First-principles data

Ni2HfGe2 in I4/mmm, (100) surface, 3.8 Å film by HSE06 hybrid DFT -> density of states within about 0.2 eV of the Fermi level 0.438 states/eV per atom
ordered In₀.₅Ga₀.₅Se₀.₇₅Te₀.₂₅ in Pm by r2SCAN+D3(BJ) -> mean distance from Ga to its 4 nearest neighbours 2.534 Å
antiperovskite Ti₃InN, Rh at the In position, on 1 of 8 sublattice sites by DFT (PBEsol) (remark: doubtful) -> substitution energy -0.91 eV
GaAl₅P₃As₃ in Pm, neutral missing Al atom (site 2 of 5), 24-atom supercell, elemental reference states by TM (remark: doubtful: it includes the strain energy of another functional's geometry) -> defect formation energy 3.87 eV
Fr₂TaOCl₅ in I4mm, (100) surface, 14.2 Å thick film by SOGGA -> ionization energy 6.55 eV
WCo in R-3m, (11-20) surface, 4.0 Å thick film by PBEsol+DMFT -> calculated band gap 0.00 eV
Rb₂SrSnTe₄ in I-42m, (001) surface, 19.9 Å thick film by HSE06 hybrid DFT -> calculated smallest direct gap 1.785 eV
CuIn₂Sb₂ in P2₁/c, (001) surface, 11.2 Å thick film by rev-vdW-DF2 (remark: doubtful: it includes the strain energy of another functional's geometry) -> surface energy 0.52 J/m2
ordered In₀.₆₂₅Ga₀.₂₅Al₀.₁₂₅N in P3m1, neutral missing Ga atom (site 2 of 2), 48 atoms per supercell by BEEF-vdW -> calculated gap between filled and empty levels 0.000 eV
Rb₄PtAs₂ in C2/m by r2SCAN meta-GGA -> density of states within about 0.4 eV of the Fermi level 0.695 states/eV per atom
Ca₈AuBi₅ in I-4, neutral native Bi interstitial, 28-atom supercell, elemental reference states by HSE06 hybrid DFT (remark: doubtful: it includes the strain energy of another functional's geometry) -> defect formation energy 0.13 eV
Ga₃N₂P in P3m1, (11-20) surface, 10.2 Å thick film by HSE12 -> calculated band gap 1.26 eV
ordered Cd₀.₆Zn₀.₄Se₀.₆Te₀.₂S₀.₂ in Cm by r2SCAN meta-GGA -> mean electron mass 0.11 m_e
NbW₃Se₆Te₂ in P3m1, neutral antisite Nb on the Te sublattice (site 1 of 2), 36 atoms per supercell by r2SCAN meta-GGA -> density of states within about 0.4 eV of the Fermi level 0.355 states/eV per atom
SrLaIr₂Ge₄ in Amm2, (010) surface, 11.0 Å thick film by r2SCAN+SOC -> work function 3.75 eV
ZrSnS₄ in Imma, (110) surface, 10.3 Å thick film by rSCAN -> electron affinity 5.14 eV
La₄AgPdNi₆As₈ in I-42m by MACE-MPA-0 (machine-learned potential) -> volume 18.1 Å³/atom
MgGa2 in I4/mmm, Al substituting for Mg, 1 in 9 by DFT-LDA (remark: doubtful) -> density of states within about 0.4 eV of the Fermi level 0.386 states/eV per atom
ordered Ga₀.₈Al₀.₂As₀.₂Sb₀.₈ in Cm, (010) surface, 6.4 Å thick film by HSE06 hybrid DFT -> surface energy 0.58 J/m2
Y₄Ir₂Pd in R-3m by optB88-vdW -> density of states within about 0.2 eV of the Fermi level 0.513 states/eV per atom
B4P2AsSb in Pmm2 by CAM-B3LYP -> calculated widest gap near the Fermi level 4.133 eV, calculated gap between filled and empty levels 4.133 eV
Ti₄TaV₃C₄ in R3m, neutral missing vanadium atom, 24-atom supercell, elemental reference states by r2SCAN+SOC (remark: doubtful: it includes the strain energy of another functional's geometry) -> defect formation energy 3.74 eV
KTlPb₂Br₆ in R3, Te at the Br position (site 1 of 2), on 1 of 18 sublattice sites by r2SCAN meta-GGA -> net spin moment of the cell 1 μB, largest spin moment on one atom 0.495 μB
SrScPO in Pmc2₁, neutral missing Sr atom, 32 atoms per supercell by r2SCAN+rVV10 -> calculated widest gap near the Fermi level 1.785 eV, calculated gap between filled and empty levels 0.000 eV